compound, system, functional, remark, (+/−) charge transition level below the CBM [eV], (+/−) charge transition level above the VBM [eV]
nitrogen substituting for oxygen in amorphous InGaZnO4, "oxygen site, original nearest neighbors: Ga 2.02 Å, In 2.11 Å, In 2.16 Å, In 2.29 Å", HISS, "a learned potential made the glass; not checked against measurements, and a related check on crystals missed; one site in one model; includes a lasting rearrangement of the glass", 1.32, 2.23